First-principles data

the reaction Mo(PhEt)2* + O* → Mo(cyclo[C(CHCH3)CHCHCHCHCH])(PhEt)* + OH* on Mo(110) (PhEt: ethylbenzene) was studied in harmonic transition-state theory on rev-vdW-DF2 (remark: this method missed its lab check on barriers), where its log10 of the forward reaction rate per site in s⁻¹ at unit coverages and 200 °C equals 0.2, its log10 of the forward reaction rate per site in s⁻¹ at unit coverages and 300 °C equals 2.4, its log10 of the forward reaction rate per site in s⁻¹ at unit coverages and 400 °C equals 4.0 and its log10 of the reverse rate coefficient in s⁻¹ per surface site at 300 °C, for unit coverages of the reacting species equals -19.2.
Within harmonic transition-state theory on RPBE//rev-vdW-DF2, the reaction Mo(C6H6)2* → Mo(cyclo[CCHCHCHCHCH])(C6H6)* + H* on Si-terminated tetragonal MoSi2(112) (remark: the barrier may be too low, as DFT didn't follow the whole path; no saddle, as the path falls straight to the products; the reactant is unbound in this method, so this means little) is found to have a decadic logarithm of the forward rate coefficient in s⁻¹ at 200 °C of 9.4, a decadic logarithm of the forward rate coefficient in s⁻¹ at 300 °C of 9.9 and a decadic logarithm of the forward rate coefficient in s⁻¹ at 400 °C of 10.3.